DFT results

Nb9C8S2 (space group R-3m) | PBE | density: 6.60 g/cm³ | energy above competing phases: 33 meV/atom | cohesive energy: 7.57 eV/atom | states at Fermi level: 0.39 per eV per atom
ZrRb2O3 (space group Cmcm) | r2SCAN+rVV10 | density: 4.47 g/cm³ | energy above competing phases: -45 meV/atom | cohesive energy: 5.41 eV/atom
TlRhF6 (space group R-3) | r²SCAN | density: 6.47 g/cm³ | energy above competing phases: 17 meV/atom | cohesive energy: 3.49 eV/atom
SBr7B (space group Pc) | r2SCAN+rVV10 | density: 3.63 g/cm³ | energy above competing phases: 29 meV/atom | cohesive energy: 2.44 eV/atom
SbSeI (space group Pnma) | r2SCAN+D4 | density: 5.58 g/cm³ | energy above competing phases: -37 meV/atom [measured: density = 5.88 g/cm³ (298 K, X-ray)]
RhFeMn4 (space group P4/mmm) | r²SCAN | density: 7.71 g/cm³ | cohesive energy: 4.01 eV/atom | states at Fermi level: 0.482 per eV per atom
Ba3SbBr3 (space group Pm-3m) | r2SCAN+rVV10 | density: 4.19 g/cm³ | energy above competing phases: 69 meV/atom | cohesive energy: 4.06 eV/atom
RhLaAs (space group I41md) | r²SCAN | density: 7.96 g/cm³ | cohesive energy: 5.37 eV/atom | states at Fermi level: 0.49 per eV per atom